DFT results

* MnAs (Pnma), on the lattice of MnP: DFT (PBEsol) mean distance to the nearest neighbour 2.239 Å, mean distance from the As site to its 8 nearest neighbours 2.380 Å
* RuIrScB2 (I-4m2): MACE-MPA-0 (machine-learned potential) volume 12.2 Å³ per atom
* RhLa2CaO6 (R-3), -0.75% biaxial strain in the (0001) plane: PET-OMat-S (machine-learned potential) energy relative to the unstrained cell 1.171 meV/atom, mean in-plane stress, positive in tension -1.792 GPa
* ordered In0.5Al0.5Sb (R3m), -2% biaxial strain in the (0001) plane: HSE06 hybrid DFT computed band gap 0.98 eV
* Al6Se5S (P3m1), +1.5% biaxial strain in the (0001) plane: HSE06+D3 mean electron effective mass 0.48 electron masses
* Ru6Al2GaB6 (C2/m): DFT (PBEsol) density of states within about 0.4 eV of the Fermi level 0.326 states/eV per atom
* GaCo3 (Pm-3m), -2% biaxial strain in the (001) plane: DFT (PBEsol) density 9.352 g/cm³, mean distance to the nearest neighbour 2.449 Å, shortest distance from Ga to its first shell of neighbours 2.449 Å, longest distance from Ga to its first shell of neighbours 2.516 Å, strain normal to the (001) plane 3.264 %
* TlNaCsPO4 (I-4): HSE06 hybrid DFT computed smallest direct gap 4.864 eV
* Sr3Ge2O7 (I4/mmm): SevenNet-0 (machine-learned potential) volume 12.7 Å³ per atom
* IrMnP (P-62m): SevenNet-l3i5 (machine-learned potential) (remark: without LO-TO splitting) highest zone-center phonon frequency 497 cm⁻¹
* ordered Cs2AuAs0.5P0.5 (Amm2): TASK mean electron effective mass 0.44 electron masses
* FeCl3, two-dimensional crystal: HSEsol (remark: not the ground state) largest spin moment on one atom 4.083 μB
* InCdNaCl6 (P312): PET-MAD-S 1.6+D3(BJ) (machine-learned potential) volume 25.0 Å³ per atom
* Al2In4Sb3As3 (P-4m2), +2.4% biaxial strain in the (001) plane: DFT (PBEsol) (remark: doubtful) refractive index at 589 nm 3.909, extinction coefficient at 589 nm 1.335
* Co5Hf (Cmmm): HSE06 hybrid DFT density of states within about 0.2 eV of the Fermi level 0.331 states/eV per atom, spin polarisation near the Fermi level -52.18 %, largest spin moment on one atom 1.874 μB
* Ta4Hf (Fmmm): r2SCAN meta-GGA volume 18.8 Å³ per atom